{"formula": "hafnon (hafnium orthosilicate)", "case": "nitrogen-for-oxygen substitution adjacent to hydrogen in an interstitial position, charge +2, atom: Hf with 7 O at 2.01 to 2.43 Å and 1 N at 2.20 Å, 2.2 Å from the defect", "xc": "r2SCAN meta-GGA", "ground-state Bader charge of Hf [e]": 2.67, "change in Hf Bader charge relative to the perfect crystal [e]": -0.07}
{"formula": "fluorinated (-111) face of monoclinic-phase HfO2 carrying 18.3 fluorine atoms per square nanometer", "case": "surface Hf atom (bonded to 4 F and 4 O; 2.2 Å below the adsorbate-free surface's top heavy atom; one of 2 alike) beside intact adsorbed CoCp(CO)2, adsorbed at a surface density of 0.76 × 10¹⁴ per cm²", "xc": "r2SCAN on r2SCAN+rVV10 geometries", "remark": "the surface is metastable, as it has a lower form; a bond of the surface opens; less sure, as electrons probably drifted into a level that the hole pulls down", "Q_Bader of Hf (final state, incl. core-hole charge) [e]": 2.89}